First-principles data

mBEEF predicts that tetragonal ordered MgSe₀.₅Te₀.₅ (110) [P4/mmm, #123] (17.1 Å film) has a surface energy per unit area of 0.15 J/m^2.
PET-OMat-S (machine-learned potential) gives rhombohedral AuPd₂Ba (101̄0) [R3̄m, #166] (4.0 Å film) a surface energy per unit area of 0.84 J/m^2.
DFT (LDA) predicts that monoclinic AuScBaS₃ (010) [P2₁/m, #11] (5.9 Å film) (remark: doubtful: it includes the strain energy of another functional's geometry) has a surface energy per unit area of 0.85 J/m^2.
PET-OMat-S (machine-learned potential) gives orthorhombic Cu₄Ag₅ (010) [Fmm2, #42] (5.9 Å film) a surface energy per unit area of 0.90 J/m^2.
DFT (LDA) gives tetragonal Sn₆Ir₄Zr (001) [I4̄2m, #121] (14.4 Å film) (remark: doubtful: it includes the strain energy of another functional's geometry) a surface energy per unit area of 1.37 J/m^2.
PET-OMat-S (machine-learned potential) gives tetragonal IrMnHf₂ (110) [P4/mmm, #123] (11.2 Å film) a surface energy per unit area of 2.05 J/m^2.
DFT-r2SCAN predicts that hexagonal Cr₆ScGe₆ (101̄1) [P6/mmm, #191] (7.6 Å film) (remark: doubtful: the cells may be in different spin or electronic states, so their differences needn't come from the stated change) has a surface energy per unit area of 1.32 J/m^2.
optB88-vdW gives Z-phase CrNbN (110) (4.2 Å film) (remark: doubtful: it includes the strain energy of another functional's geometry) a surface energy per unit area of 2.28 J/m^2.